Simulation summary

Q: What does r2SCAN meta-GGA give for Pb4STe3 (space group C2/m) (remark: doubtful)?
A: The mean electronic relative permittivity is 20.33 and the long-wavelength refractive index (mean over directions) is 4.509.

Q: What does DFT (PBEsol) give for Be2HgZnTe4 (space group Cm) (remark: doubtful)?
A: The mean electronic relative permittivity is 9.460 and the long-wavelength refractive index (mean over directions) is 3.076.

Task: estimate the r²SCAN+D3(BJ)-ATM result for Cs4H4Se3S (space group Cm).
Answer: mean electronic relative permittivity 2.806 and long-wavelength refractive index (mean over directions) 1.675

Task: estimate the HLE16 result for Ga5P3As2 (space group C2).
Answer: mean electronic relative permittivity 9.141 and long-wavelength refractive index (mean over directions) 3.023

Task: estimate the r2SCAN meta-GGA result for strontium tin sulfide (SrSnS2) (space group P2_1/m) (remark: doubtful).
Answer: mean electronic relative permittivity 8.088 and long-wavelength refractive index (mean over directions) 2.844

Q: What does DFT (PBEsol) give for YAgS2 (space group P-3m1) (remark: doubtful)?
A: The mean electronic relative permittivity is 9.784 and the long-wavelength refractive index (mean over directions) is 3.128.

Q: What does DFT (PBEsol) give for lead copper oxide (PbCu2O2) (space group I4_1/amd) (remark: doubtful)?
A: The mean electronic relative permittivity is 10.13 and the long-wavelength refractive index (mean over directions) is 3.182.

Q: What does r2SCAN meta-GGA give for Li3VS2Se2 (space group Cmm2)?
A: The mean electronic relative permittivity is 3.277 and the long-wavelength refractive index (mean over directions) is 1.810.

Task: estimate the DFT (PBEsol) result for Sc2S2Te (space group Immm) ((100) plane strained biaxially by +4.5%, remaining dimensions unchanged) (remark: doubtful).
Answer: mean electronic relative permittivity 10.05 and long-wavelength refractive index (mean over directions) 3.170

Task: estimate the DFT (PBEsol) result for ScF3 (space group Pm-3m).
Answer: mean electronic relative permittivity 2.254, long-wavelength refractive index (mean over directions) 1.501 and birefringence (extraordinary less ordinary index) 0.000
When ScF3 (Pm-3m) is measured, the refractive index is 1.401 (at 589 nm).

Task: estimate the r2SCAN meta-GGA result for La6BiAsO12 (space group R-3).
Answer: mean electronic relative permittivity 4.662, long-wavelength refractive index (mean over directions) 2.159 and birefringence (extraordinary less ordinary index) -0.076

Task: estimate the r2SCAN meta-GGA result for HfTiRuPtSb2 (space group Cc) (remark: doubtful).
Answer: mean electronic relative permittivity 16.73 and long-wavelength refractive index (mean over directions) 4.090

Q: What does AK13 give for potassium rubidium scandium telluride (KRb2Sc3Te6) (space group Cm)?
A: The mean electronic relative permittivity is 6.087 and the long-wavelength refractive index (mean over directions) is 2.467.

Task: estimate the DFT (PBEsol) result for magnesium zinc oxide (Mg2ZnO3) (space group Immm).
Answer: mean electronic relative permittivity 3.867 and long-wavelength refractive index (mean over directions) 1.966

Task: estimate the DFT (PBEsol) result for MgCd5S3Se3 (space group P3m1) (remark: doubtful).
Answer: mean electronic relative permittivity 6.502 and long-wavelength refractive index (mean over directions) 2.550

Q: What does DFT (PBEsol) give for yttrium scandium indium nitride (YSc2InN4) (space group Pmmm) (remark: doubtful)?
A: The mean electronic relative permittivity is 10.64 and the long-wavelength refractive index (mean over directions) is 3.262.

Q: What does r2SCAN meta-GGA give for CdMg3ZnS2Te3 (space group Cm)?
A: The mean electronic relative permittivity is 5.418 and the long-wavelength refractive index (mean over directions) is 2.328.

Q: What does DFT-LDA give for cesium sodium gallium fluoride (Cs2NaGaF6) (space group Fm-3m)?
A: The mean electronic relative permittivity is 2.387, the long-wavelength refractive index (mean over directions) is 1.545 and the birefringence (extraordinary less ordinary index) is 0.000.

Q: What does r²SCAN+D3(BJ)-ATM give for cesium gold cadmium selenide (CsAuCdSe2) (space group Cmme)?
A: The mean electronic relative permittivity is 5.116 and the long-wavelength refractive index (mean over directions) is 2.262.

Task: estimate the DFT (PBEsol) result for NaLi2H3I2ClBr3 (space group P1).
Answer: mean electronic relative permittivity 3.074 and long-wavelength refractive index (mean over directions) 1.753

Task: estimate the r²SCAN+D3(BJ)-ATM result for BeAg2GeS4 (space group I-4) (+3.38% shear, axes [110] and [001]).
Answer: mean electronic relative permittivity 6.461 and long-wavelength refractive index (mean over directions) 2.542

Q: What does r2SCAN meta-GGA give for beryllium zinc telluride (BeZnTe2) (space group R3m)?
A: The mean electronic relative permittivity is 7.331, the long-wavelength refractive index (mean over directions) is 2.708 and the birefringence (extraordinary less ordinary index) is 0.025.

Q: What does DFT (PBEsol) give for barium silver oxide (Ba2Ag2O3) (space group C2/m)?
A: The mean electronic relative permittivity is 4.705 and the long-wavelength refractive index (mean over directions) is 2.169.

Q: What does DFT (PBEsol) give for GaAlB2P4 (space group Amm2) (remark: doubtful)?
A: The mean electronic relative permittivity is 10.69 and the long-wavelength refractive index (mean over directions) is 3.269.

Task: estimate the DFT (PBEsol) result for SrScPO (space group Pmc2_1).
Answer: mean electronic relative permittivity 6.318 and long-wavelength refractive index (mean over directions) 2.514

Task: estimate the DFT (PBEsol) result for CsTlTiCl5Br (space group Imm2).
Answer: mean electronic relative permittivity 4.041 and long-wavelength refractive index (mean over directions) 2.010

Q: What does DFT (PBEsol) give for calcium magnesium selenide (Ca5MgSe6) (space group Cm)?
A: The mean electronic relative permittivity is 4.121 and the long-wavelength refractive index (mean over directions) is 2.030.

Task: estimate the DFT (PBEsol) result for gold aluminum selenide (AuAlSe2) (space group C2/m).
Answer: mean electronic relative permittivity 8.798 and long-wavelength refractive index (mean over directions) 2.966

Task: estimate the AM05 result for RbZnSbI6 (space group P312).
Answer: mean electronic relative permittivity 4.619, long-wavelength refractive index (mean over directions) 2.149 and birefringence (extraordinary less ordinary index) -0.426

Task: estimate the DFT (PBEsol) result for Al2PBi (space group I-42d) (remark: doubtful).
Answer: mean electronic relative permittivity 12.64 and long-wavelength refractive index (mean over directions) 3.556

Task: estimate the DFT (PBEsol) result for MgAg2GeS4 (space group P-42m) (remark: doubtful).
Answer: mean electronic relative permittivity 7.309 and long-wavelength refractive index (mean over directions) 2.704

Q: What does DFT (PBEsol) give for Rb2Mg2PSb (space group P4mm) (remark: doubtful)?
A: The mean electronic relative permittivity is 7.232 and the long-wavelength refractive index (mean over directions) is 2.689.